With PBEsol, we obtain for perovskite BaTiO3 with 1 Ca for Ba and 1 Zr for Ti in 8 formula units (one quasi-random cell, stress-free) (remark: not checked against measurements) an energy measured from the phase-separated perovskites 0.875 BaTiO3 + 0.125 CaZrO3 of 54.2 meV per formula unit.